Calculated properties

When Hf3ZrS8 in R-3m is calculated with r2SCAN+rVV10 shifted to the HSE06 gap, the n∞ is 2.76, the optical dielectric constant is 7.60, the n(589 nm) is 3.12, the birefringence in the long-wavelength limit is 0.404, the birefringence at a wavelength of 589 nm is 0.593 and the photon energy hν at the 1 per micron onset of direct absorption is 2.71 eV.

When PuBrF2 in Cmcm is calculated with HSE, the calculated minimum direct band gap is 3.46 eV.

We ran r²SCAN on the hafnium zinc silicide HfZnSi in Pnma and found that its mean atoms-in-molecules (AIM) charge on Hf is 1.40 e, its mean atoms-in-molecules (AIM) charge on Zn is -0.25 e and its mean atoms-in-molecules (AIM) charge on Si is -1.15 e.

When the Co-Ru-Ir compound CoRuIr6 in P4/mmm is calculated with r²SCAN, the shear modulus μ is 220 GPa, the modulus of elasticity is 543 GPa, the Poisson ratio is 0.24, the calculated density is 19.8 g cm⁻³, the bulk modulus under hydrostatic loading is 343 GPa and the universal anisotropy index A^U is 0.25.

We ran r²SCAN on the Ca-Mg-Ir-Sn compound Ca2MgIr2Sn3 in Cm and found that its Ca 3d contribution to N(EF) in states per eV per Ca atom is 0.29, its Ir 5d contribution to N(EF) in states per eV per Ir atom is 0.43, its Sn 5s contribution to N(EF) in states per eV per Sn atom is 0.038 and its Sn 5p contribution to N(EF) in states per eV per Sn atom is 0.40.

We ran r²SCAN on the radium bismuth niobium oxide Ra2BiNbO6 in R-3 and found that its minimum Nb–O interatomic distance is 2.00 Å, its minimum Bi–O interatomic distance is 2.35 Å and its minimum Ra–O interatomic distance is 2.95 Å.

When wurtzite beryllium selenide in P63mc is calculated with r²SCAN, the in-plane (ab) hole effective mass is 0.70 m₀ and the m*h,∥c is 1.2 m₀.

We ran r²SCAN on the Ti-Cr-Mn compound TiCr6Mn2 in C2/m and found that its Ti 3d contribution to N(EF) in states per eV per Ti atom is 0.50, its Cr 3d contribution to N(EF) in states per eV per Cr atom is 0.30 and its Mn 3d contribution to N(EF) in states per eV per Mn atom is 0.41.

We ran HSE on the rubidium thulium oxide RbTmO2 in R-3m (remark: 4f levels left out) and found that its calculated minimum direct band gap is 5.37 eV.

When Ti3Zn2Al4 in C2/m is calculated with r²SCAN, the principal EFG component Vzz at the Zn site is 2.29 ×10²¹ V/m², the zinc electric field gradient (EFG) asymmetry parameter is 0.03, the unsigned quadrupole coupling constant (QCC) of Zn is 6.76 MHz and the highest zero-field quadrupole resonance frequency of the Zn nuclei is 2.03 MHz.

We ran r2SCAN+rVV10 on C9H10N4O4 in P-1 and found that its E_f is -0.09 eV/atom.

When Hf4CuGe in I422 is calculated with r²SCAN, the bulk modulus K is 132 GPa.

When the Y-Ti-Rh-Al compound YTi2Rh4Al in R-3m is calculated with r²SCAN, the reflectance dip wavelength is 440 nm and the reflectivity at the bottom of the spectral dip is 43 %.

We ran r²SCAN on the cerium tin sulfide Ce2SnS5 in Pbam and found that its E_f is -1.72 eV/atom.

When the Cr-Fe-Ni compound CrFe2Ni6 in Fmmm is calculated with r²SCAN, the E_f is -0.02 eV/atom.

When MgTi2 in Cmcm is calculated with r²SCAN, the bulk modulus K is 77 GPa.